Calculated properties

Compound & System & Method & Remark & Result \\
\hline
monoclinic HfO$_{2}$ & Ru$_\text{Hf}$, lowest-energy configuration for each charge state & DD-r²SCAN & the supercell may bias an open shell's anisotropy; not checked against measurements & dE_f/dε for biaxial strain in the (001) plane, tension positive, q = 0 107 meV/%; dE_f/dε (uniaxial stress ∥ [100], tensile ε > 0, q = 0) 11 meV/% \\
VO$_{2}$(C$_{2}$H$_{3}$O$_{2}$)(OH)⁻ (aq) & tetrahedral, singlet, ligand bound by 1 carboxyl O; ligand, in any protonation state: acetate & B3LYP-D4/C-PCM with 12 explicit outer waters & - & average V–O(carboxyl) bond length 1.906 Å; average V–O distance to the oxo ligands 1.629 Å; mean V–O(hydroxido) bond length 1.775 Å; count of donated hydrogen bonds to outer-sphere water 1; count of accepted hydrogen bonds from outer-sphere water 7 \\
gaseous GaH3(SMe2) & name: (dimethyl sulfide)trihydridogallium & B2GP-PLYP-D3(BJ)//ωB97X-D3(BJ) & not checked against measurements & IP_vert 9.86 eV \\
interstitial C at the coincidence interface of Al-terminated θ-CuAl2(001) with TiN(001) & one solute atom per 0.72 nm², matched at 1:4 surface cells, rotated by 0°, TiN strained by 0.3% and 0.3% & r2SCAN & not checked against measurements; an idealized interface, with no sites tried inside the TiN & ΔE$_{FS}$ of an interstitial solute, bulk CuAl$_{2}$ site to CuAl$_{2}$ fracture surface (negative if bound) -0.04 eV \\
intermediate of the gas-phase oxidative addition RhCp(CO) + CH4 → RhH(CH3)Cp(CO) & singlet, both breaking and forming bonds present & ωB97M-V//ωB97X-D3(BJ) & not checked against measurements & enthalpy at 298 K with respect to the infinitely separated reactants -48.0 kJ/mol \\
decomposition of adsorbed Ru(tmm)(CO) to adsorbed Ru(CO) and adsorbed trimethylenemethane on Ru(0001) & tmm: trimethylenemethane & rev-vdW-DF2 & this method missed its lab check; close to its periodic image, so may depend on the cell's size & activation energy from the adsorbed reactant 0.73 eV \\
Hf$_{0.5}$Zr$_{0.5}$O$_{2}$ with the monoclinic P21/c structure and dual cation substitution by Y (12.5%) and Nb (12.5%) & no applied stress, one SQS realization with cell contents Hf$_{12}$Zr$_{12}$Y$_{4}$Nb$_{4}$O$_{64}$ & r²SCAN+rVV10 & - & effective CN of Y 6.7; average bond distance of Y to its bonded neighbors 2.246 Å; effective CN of Hf 6.7; average bond distance of Hf to its bonded neighbors 2.131 Å; effective CN of Zr 6.7; average bond distance of Zr to its bonded neighbors 2.140 Å \\
an isolated pair of neutral Tc and Os atoms & lowest electronic state found, relative to the separate atoms & scalar-relativistic LDA & not checked against measurements; lacks spin-orbit coupling, which matters here & pair interaction energy at an interatomic distance of 1.8 Å -5.357 eV; pair interaction energy at an interatomic distance of 2 Å -6.563 eV \\